* TiRuFeGe [F-43m], (110) surface, 6.2 Å film: r2SCAN+rVV10 (remark: doubtful) magnetic moment 0.39 μB per atom
* cubic Ni₂MnO₄ [No. 227]: DFT (PBEsol) (remark: doubtful: two programs disagree under PBEsol) magnetic moment 0.00 μB per atom
* Hf2CoNi6 [C2/m], (001) surface, 11.9 Å film: r2SCAN+rVV10 magnetic moment 0.29 μB per atom
* tetragonal GdCsTe₄ (100) surface [No. 125], film 10.2 angstroms in thickness: DFT (r2SCAN) magnetic moment 1.17 μB per atom